{"formula": "zinc tin trioxide (ZnSnO3)", "sg": "#161", "xc": "PBE", "relative energy E_rel (reference: R32 structure) [meV/atom]": -19.64}